Calculated properties

r2SCAN meta-GGA run on monoclinic Ti₄₇AgIn₁₆ intermetallic [Cm] (remark: the magnetic order is undecided) finished: magnetic moment = 0.00 μB/atom
DD-RSH-CAM run on orthorhombic silver bismuth oxide Ag₄Bi₂O₅ [Pnna] finished: bandgap calculated with the DD-RSH-CAM functional = 3.60 eV